formula & symmetry & system & functional & remark & result & lab value \\
\hline
Ag3As (silver arsenide) & Pmm2 & -2% biaxial strain in the (001) plane & rev-vdW-DF2 & - & density of states within about 0.2 eV of the Fermi level 0.304 states/eV per atom; mean Fermi velocity 7.692 10⁵ m/s; energy relative to the unstrained cell 4.300 meV/atom; mean in-plane stress, positive in tension -2.068 GPa & - \\
HfTiMo2C4 & C2/m & -3% uniaxial strain along [010], other dimensions held & vdW-DF2 & - & density of states within about 0.2 eV of the Fermi level 0.285 states/eV per atom & - \\
TaNbSi2 & R-3m & - & r2SCAN & - & density of states within about 0.2 eV of the Fermi level 0.580 states/eV per atom; mean Fermi velocity 5.233 10⁵ m/s & - \\
ZrTa & Cmmm & - & LDA & - & density of states within about 0.2 eV of the Fermi level 1.606 states/eV per atom; mean Fermi velocity 4.439 10⁵ m/s & - \\
RuNi & P2/m & - & PBE & - & density of states within about 0.2 eV of the Fermi level 1.484 states/eV per atom & - \\
SrCaNb2O6 & P4/mmm & - & PBE & - & density of states within about 0.2 eV of the Fermi level 0.238 states/eV per atom & - \\
BaFeCoAs2 & I-4m2 & +2.4% biaxial strain in the (100) plane, other dimensions held & PBE & - & density of states within about 0.2 eV of the Fermi level 0.595 states/eV per atom; energy relative to the unstrained cell 11.93 meV/atom; mean in-plane stress, positive in tension 3.881 GPa & - \\
MnFeAlAs & P21 & -1% uniaxial strain along [100] & WC & - & density of states within about 0.2 eV of the Fermi level 0.578 states/eV per atom; spin polarisation near the Fermi level -58.65 %; largest spin moment on one atom 2.044 μB & - \\
SrCaVO4 & I4mm & - & PBE & - & density of states within about 0.2 eV of the Fermi level 0.302 states/eV per atom; spin polarisation near the Fermi level 81.93 %; largest spin moment on one atom 0.731 μB & - \\
PtAu & P-6m2 & - & LDA & - & density of states within about 0.2 eV of the Fermi level 0.496 states/eV per atom; mean Fermi velocity 7.342 10⁵ m/s; shear modulus (Hill average) 58.22 GPa; Young's modulus (Hill average) 161.8 GPa; energy relative to the CuPt type structure 21.98 meV/atom & - \\
TiTa2Nb2N5 & R-3m & - & vdW-DF-cx & - & density of states within about 0.2 eV of the Fermi level 0.456 states/eV per atom & - \\
dhcp cobalt & P63/mmc & - & PBE & - & density of states within about 0.2 eV of the Fermi level 0.926 states/eV per atom; mean Fermi velocity 3.243 10⁵ m/s; spin polarisation near the Fermi level -67.00 %; largest spin moment on one atom 1.667 μB & Co (phase not stated): ordered moment = 1.71 μB (for Co, net of 3d and 4s parts, neutron diffraction) \\
ScS (scandium monosulfide) & Fm-3m & on the lattice of LaS & PBE & - & density of states within about 0.2 eV of the Fermi level 0.988 states/eV per atom; mean Fermi velocity 4.295 10⁵ m/s; Drude plasma energy (mean over directions) 4.522 eV; resistivity times mean free path, ρλ (mean over directions) 11.17 10⁻¹⁶ Ω m² & - \\
cubic CoZrF6 & Fm-3m & - & r²SCAN+rVV10 & - & density of states within about 0.2 eV of the Fermi level 0.960 states/eV per atom; spin polarisation near the Fermi level -100 %; largest spin moment on one atom 2.635 μB & - \\
Si2CGe & Pm & at 4.5 GPa & PBE+D3 & - & density of states within about 0.2 eV of the Fermi level 0.073 states/eV per atom & - \\
PtNiGeSi & Pmn21 & +0.8% biaxial strain in the (100) plane & PBE & - & density of states within about 0.2 eV of the Fermi level 0.311 states/eV per atom; energy relative to the unstrained cell 1.022 meV/atom; mean in-plane stress, positive in tension 1.468 GPa & - \\
Nb4TaN5 & I4/mmm & - & optB86b-vdW & - & density of states within about 0.2 eV of the Fermi level 0.475 states/eV per atom & - \\
PdPtAsI & - & 2D sheet & SCAN & - & density of states within about 0.2 eV of the Fermi level 0.352 states/eV per atom & - \\
Hf2ZrTiN4 & Cmmm & +5.4% shear strain between [001] and [010] & r2SCAN & - & density of states within about 0.2 eV of the Fermi level 0.345 states/eV per atom & - \\
AuInO2 & P63/mmc & -1.2% uniaxial strain along [11-20] & LDA & doubtful & density of states within about 0.2 eV of the Fermi level 0.065 states/eV per atom & - \\
Pt5TlSi & P4/mmm & - & PBEsol & - & density of states within about 0.2 eV of the Fermi level 0.460 states/eV per atom & - \\
WNbMo2 & P2/m & on the lattice of TaNbMo2 & PBEsol & - & density of states within about 0.2 eV of the Fermi level 0.462 states/eV per atom; mean Fermi velocity 7.314 10⁵ m/s; Drude plasma energy (mean over directions) 7.092 eV; resistivity times mean free path, ρλ (mean over directions) 8.796 10⁻¹⁶ Ω m² & - \\
RbSrFe4As4 & C2/m & on the lattice of KSrFe4As4 & rSCAN & - & density of states within about 0.2 eV of the Fermi level 0.630 states/eV per atom; spin polarisation near the Fermi level -13.85 %; largest spin moment on one atom 2.279 μB & - \\
HfZr2TiN4 & P4mm & - & BLYP & - & density of states within about 0.2 eV of the Fermi level 0.388 states/eV per atom & - \\